According to rev-vdW-DF2, the reaction AlF2* → AlF* + F* on Mo(321) (remark: this method puts whole depositions too far uphill) has a reaction energy for separately adsorbed reactants and products of -0.30 eV.
At the r2SCAN+rVV10 level, an unsupported 6-cation-layer HfO₂ (001) slab cleaved from the monoclinic P21/c phase (double-sided H₂O adsorption, 4 per side per 26 Å² cell) (remark: not checked against measurements) shows an average Bader charge of surface H₂O not bonded to any cation of 0.00 e, an average bond length d_avg between surface H₂O and its 1 coordinating cation of 2.28 Å and a mean Bader charge of surface μ_1-H₂O of 0.01 e.
At the PBEsol on rescaled r2SCAN geometries (VASP) level, Hf_Si at the (111) intrinsic stacking fault in silicon (Fd3̄m) (charge state 0) (remark: not checked against measurements; a lower structure may be missing) shows an E_seg at the site nearest the fault plane, negative for binding of -0.696 eV and a ΔE_seg (most favorable site near the fault, negative = segregation favored) of -0.711 eV.
According to LC-ωPBE-D3(BJ)/SMD//B3LYP-D4, the HF + GeH₂(OH)(SiH₃) reaction yielding H₂O + GeH₂F(SiH₃) in water (1 M undissociated species in pure water, implicit solvent only) (remark: checked against only a few measurements; the continuum hydrates HF too weakly) has a Gibbs free energy of reaction at 25 °C of -30.8 kJ/mol.
At the LAK on r2SCAN geometries level, an In atom (bonded to 5 O; 3.18 Å from the defect) at interstitial H (charge -1; as a hydroxyl; nearest metals Ga at 2.4 Å, Zn at 2.6 Å, Zn at 2.6 Å, In at 2.8 Å and Ga at 2.9 Å) in In-Ga-Zn oxide (amorphous, 2:2:1 metal atomic ratio) (remark: such values missed their lab check, which had only other elements; a learned potential made the glass; it may ionize in a larger cell; metals trap two of the electrons, and in HSE06 such forms are almost never as stable as charge +1; the sign means little, as η is near 1) shows a ¹¹⁵In NMR quadrupolar coupling parameter C_Q of 217 MHz.
At the LAK on r2SCAN geometries level, an O atom (bonded to 1 In, 2 Ga and 1 Zn at 1.87 to 2.22 Å) in In-Ga-Zn oxide (amorphous, 1:1:2 metal atomic ratio) (melt-quench model no. 3, without defects) (remark: such values missed their lab check; a learned potential made the glass; the sign means little, as η is near 1) shows a ¹⁷O quadrupolar coupling constant C_Q of -2.11 MHz.
At the ωB97M-V/SMD//B3LYP-D4 with 12 explicit outer waters and a learned potential's vibrations level, the aqueous conversion of [SnF(OH)(H2O)2] (seesaw, singlet) to [SnF(OH)(H2O)] (trigonal pyramidal, singlet) (stoichiometry completed with H₂O(l)) (remark: not checked against measurements; unsure by about 10 kJ/mol) shows a standard Gibbs energy change at 25 °C of 4.0 kJ/mol.
At the r2SCAN+rVV10//rev-vdW-DF2 level, Ti(HBr)(NH₂)Br₃* → Ti(NH₂)Br₃* + HBr* on N/Ti-terminated TiN(100) (remark: the same calculation in rev-vdW-DF2 missed its lab check; a bond is so stretched that an adsorbate may be little more than its pieces; freeing the products takes more than this barrier; only an estimate, as no saddle converged; a reactant or product has no intact minimum) shows an activation energy from the adsorbed reactant of 0.08 eV.
At the r2SCAN meta-GGA level, Cl on C's site next to N on C's site in 4H-SiC (P63mc) (4H polytype, charge +2, on the C site with 4 Si at 1.88 to 1.90 Å) (remark: such values missed their lab check; the frozen core may make Si's shifts 10 to 20% too large) shows an initial-state chemical shift of the silicon 2p binding energy for one atom 1.8 Å from the centre of the defect, referenced to the perfect lattice of 0.58 eV, a Si 2p BE shift vs. the defect-free crystal in the initial-state approximation (single atom 2.5 Å from the defect centre, 3rd highest in value of 3 environments at this distance) of 0.88 eV, an initial-state Si 2p core-level binding energy shift relative to the pristine crystal for an atom 2.5 Å from the defect center (2nd highest value among 3 inequivalent site types at that distance) of 0.99 eV, an initial-state Si 2p core-level binding energy shift relative to pristine bulk, averaged over 2 atoms at 2.5 Å from the defect center (highest value among 3 inequivalent site types at that distance) of 1.63 eV, an initial-state chemical shift of the silicon 2p binding energy for one atom 3.5 Å from the centre of the defect, referenced to the perfect lattice of 1.60 eV and an initial-state chemical shift of the silicon 2p binding energy for one atom 3.7 Å from the centre of the defect, referenced to the perfect lattice of 0.30 eV.
According to ωB97M-V/C-PCM//B3LYP-D4, the aqueous reaction of the HF₂⁻ ion with Ti(OH)₃–OSi(OH)₃ (a molecular model of titanium silicate) to cleave the Ti–O linkage (with 3 extra explicit water molecules and 1 M etchant, route where the new group first attaches to the metal) (remark: this method missed its lab check; the metal has fewer neighbors than in many solids, so may react far more easily than its film; the metal may hold too few waters; ωB97M-V's barriers on metals are below measured ones; forms with a further bridge, which can be much lower, were left out) has a largest free energy barrier at 25 °C measured from the reactants or any preceding minimum of 53.0 kJ/mol and a log₁₀(k_TST/s⁻¹) per bond (25 °C, [etchant] = 1 M) of 3.5.
At the r2SCAN meta-GGA level, an O atom (bonded to 1 In, 1 Ga and 1 Zn; 3.09 Å from the defect) at an O vacancy (charge 0; the missing O was bonded to 1 In, 1 Ga and 2 Zn; nearest metals Ga at 1.7 Å, Zn at 1.7 Å, Zn at 1.9 Å, In at 2.8 Å and Ga at 3.5 Å) in In-Ga-Zn oxide (amorphous, 1:3:6 metal atomic ratio) (remark: such values missed their lab check; a learned potential made the glass; the sign means little, as η is near 1) shows a ¹⁷O quadrupolar coupling constant C_Q of 4.27 MHz and a quadrupole asymmetry parameter η of 0.93.
At the r2SCAN+rVV10 level, adsorbed HNiPr₂ on bare Cu(111) (1.14 intact molecules per nm²) (remark: this method missed its lab check) shows a ΔE_ads (negative means binding) of -1.09 eV.
According to harmonic transition-state theory on optB88-vdW//rev-vdW-DF2, the dissociation of SiCl₃OH* into SiCl₂OH* and Cl* on Si-terminated hexagonal MoSi₂(101̄1) (remark: the same calculation in rev-vdW-DF2 missed its lab check on barriers) has a decadic logarithm of the forward rate coefficient in s⁻¹ at 200 °C of 1.4, a decadic logarithm of the forward rate coefficient in s⁻¹ at 300 °C of 3.2, a decadic logarithm of the forward rate coefficient in s⁻¹ at 400 °C of 4.5, a log10 of the reverse rate constant in s⁻¹ at 300 °C, per site at unit coverages of -4.0 and a log10 of the fraction of gas-phase collisions with the surface that lead to reaction at 300 °C of -8.1.
According to r2SCAN-D4/SMD//B3LYP-D4, Ge-Si bond breaking by F⁻(aq) in SiGe modeled as a GeH₃-SiH₃ cluster (3 extra explicit H2O, [etchant] = 1 M, direct route, no adduct) (remark: this method missed its lab check; the change with temperature is unreliable; ωB97M-V's barriers for Ge and SiGe are far above those from measured etch rates) has a log₁₀(k_TST/s⁻¹) per bond (80 °C, [etchant] = 1 M) of -12.7.
According to r2SCAN meta-GGA, H at the Ir(111)/α-quartz SiO₂(0001) coincidence interface with O-terminated SiO₂ (substitutional on Ir (0.4 Å from the interface plane, one solute per 0.83 nm²), 13:4 commensurate cells, misorientation 13.9°, SiO₂ strains -0.4% and -0.4%) (remark: not checked against measurements; an idealized interface, with no sites tried inside the SiO2; the partner has distorted; the solute relaxes over 1 Å off that site) has an E_seg relative to an interstitial site in bulk Ir (negative if bound) of -1.17 eV.
According to HSE06 hybrid DFT, interstitial Ir in alpha-quartz SiO2 (P3221) (net spin 2 μB at charge +1 and 1 μB at charge 0, in a metastable form at charge +1) has a mass-weighted displacement ΔQ between charge states +1 and 0 of 8.78 amu^½ Å and a max. atomic displacement, +1/0 of 0.52 Å.
At the rev-vdW-DF2 level, the reaction Rh(EtCp)(cod)* + O* → Rh(cyclo[CCH2CH2CHCHCH2CH2CH])(EtCp)* + OH* on Rh(211) (cod: 1,5-cyclooctadiene) (remark: this method puts whole depositions too far uphill) shows a reaction energy for separately adsorbed reactants and products of -0.50 eV.
According to LAK ΔSCF on r2SCAN geometries, a Zn atom (neighbours O at 1.90 and 1.96 Å; H at 1.55 Å; nearest metal Zn at 2.98 Å; 1.55 Å from the defect) at an O vacancy holding two H (charge 0; as two H on metals; the missing O was bonded to 3 In and 1 Ga; nearest metals Ga at 1.9 Å, In at 2.3 Å, In at 2.4 Å, In at 2.8 Å and In at 3.6 Å) in low-density a-InGaZnO₄ (ρ = 5.53 g/cm³) (remark: not checked against measurements; a learned potential made the glass; includes a lasting rearrangement of the glass) has a Zn 2p core-level binding energy shift relative to the Zn average in the defect-free film of 0.48 eV.
According to ωB97M-V//ωB97X-D3(BJ), gaseous MoO2Cl(NH2) (name: amidochlorodioxomolybdenum) has a proportion of N 2p character in the vertically ionised molecular orbital of 70 %, a proportion of O 2p character in the vertically ionised molecular orbital of 13 %, a proportion of Cl 3p character in the vertically ionised molecular orbital of 13 % and an RMS radius of the orbital vacated by vertical ionization of 1.8 Å.
At the PBEsol ΔSCF on HSE06 geometries level, a Si atom (bonded to 4 C at 1.79 to 1.94 Å; 1.8 Å from the defect's centre; 1.1 Å into the 4H-SiC from the interface) at a C dangling bond (backed by three Si) (charge -1; 1.2 Å into the 4H-SiC from the interface) in a stack of SiO₂ layer on the 4H-SiC(11̄00) surface (remark: atoms' shifts narrowly missed their lab check; one small model of the interface; the frozen core made Si's shifts 12% too large in test molecules) shows a Si 2p core-level shift (CLS) referenced to the same atom in the defect-free cell of -0.93 eV, a Si 2p initial-state shift referenced to the same atom without the defect of -0.89 eV and a final-state component of the Si 2p CLS vs. the same atom in the defect-free cell of -0.04 eV.
At the HSE06 + one-dimensional multiphonon theory level, interstitial N in beta-Si3N4 (P63/m) (net spin 0 μB at charge +1 and 1 μB at charge 0) (remark: other routes probably dominate; such values missed their lab check badly, and real capture can be far faster) shows a σp (direct multiphonon, 300 K, q = 0) of 2.7e-17 cm², a σp (direct multiphonon, 150 K, q = 0) of 3.8e-17 cm², a σp (direct multiphonon, 450 K, q = 0) of 2.1e-17 cm², a nonradiative hole capture coefficient at 300 K, direct multiphonon emission, for a centre initially in charge state 0 of 3.1e-10 cm³/s and an activation energy of the hole capture cross section near 300 K for charge state 0 of -0.01 eV.
At the rev-vdW-DF2 on r2SCAN+rVV10 geometries level, the reaction Zr-O + H2O → Zr-OH + H-O of one molecule with one Zr-O bond in non-crystalline ZrO₂ (one representative bond, d(Zr–O) = 2.02 Å, forming ∠Zr–O–Zr = 107° and 145°, attacked Zr bound to 7 O, leaving O to 3 Zr) (remark: barely checked against measurements; a learned potential made the glass; other bonds change too; probably about 0.2 eV too low, to judge by coupled cluster on molecules; the search is unsure in glasses with a metal; includes the molecule's move from another atom, where it may react more easily; the attacked bond doesn't fully break) shows a barrier height from the molecule's lowest-energy configuration adjacent to the bond of 0.83 eV.
According to PBEsol + Kubo-Greenwood, randomly located silicon vacancy defects (V_Si) in dinickel silicide (Pnma) (mean over directions with stationary atoms, defect-to-lattice-site ratio 3.1:100, or 9% of the silicon positions) (remark: not checked against measurements; the extrapolation to zero broadening is over 20% unsure) has a ρ0 of 61.1 uOhm cm and a concentration-normalised residual resistivity of the defects of 20 μΩ cm per % of sites.
According to LC-ωPBE-D3(BJ)/SMD//B3LYP-D4, Si-Ge bond breaking by F⁻(aq) in SiGe modeled as a SiH(SiH₃)₂-GeH₃ cluster (1 M etchant, 3 more waters treated explicitly, direct channel with no intermediate adduct, distinct from the lowest-lying path found) (remark: this method missed its lab check; ωB97M-V's barriers for Ge and SiGe are far above those from measured etch rates) has a largest free energy barrier at 25 °C measured from the reactants or any preceding minimum of 118.8 kJ/mol.